Computed values

PET-MAD-S 1.6 (machine-learned potential) predicts that rhombohedral Cd5Se2Te3 (R3m, no. 160) has a volume per atom of 32.6 Å³/atom.
r2SCAN+rVV10 gives trigonal Ru3Cu2Ag (P3m1, no. 156) a DOS near EF (about ±0.2 eV) of 0.862 states/eV per atom, a spin polarisation near the Fermi level of -3.64 % and a maximum spin magnetic moment on a single atom of 1.044 Bohr magnetons.
PET-OMAD-S+D3(BJ) (machine-learned potential) predicts that trigonal CaAg2S2 (P-3m1, no. 164) has an E_f of -0.99 eV atom⁻¹.
HISS predicts that trigonal TaNb2Ti2N5 (P3m1, no. 156) (keeping the TaNb2V2N5 lattice) has a DOS near EF (about ±0.2 eV) of 0.339 states/eV per atom.
PBEsol predicts that MoMnFeAl (P4mm) (+3.6% biaxial strain in the (100) plane, other dimensions held) (remark: without LO-TO splitting) has a highest-frequency Γ mode without LO–TO splitting of 328 cm⁻¹.
HSE06 predicts that orthorhombic CuBiS2 (Pnma, no. 62) (-2.4% strain along [001], no Poisson relaxation) has a computed E_gap of 1.26 eV. In the lab, unstrained CuBiS2 (Pnma) shows a band gap of 1.65 eV (approximate value).
r2SCAN gives rhombohedral Zr2AlC (R3m, no. 160) a volume per atom of 17.4 Å³/atom.
PBEsol+D3(BJ) predicts that AlSb (+2% strain along [110], no Poisson relaxation) has a strain energy per atom of 3.660 meV atom⁻¹ and a uniaxial tensile stress (negative in compression) of 1.981 GPa.
LDA predicts that tetragonal LiYS2 (I41/amd, no. 141) has an E_f of -2.02 eV atom⁻¹.
HSEsol predicts that tetragonal Mg6AgGa (I4/mmm, no. 139) has a DOS near EF (about ±0.2 eV) of 0.305 states/eV per atom.
PBEsol predicts that monoclinic Na3In3Se4S2 (C2/m, no. 12) has a volume per atom of 22.9 Å³/atom.
PBEsol gives CaY2SnO6 (R3) an average electron effective mass of 0.48 m0.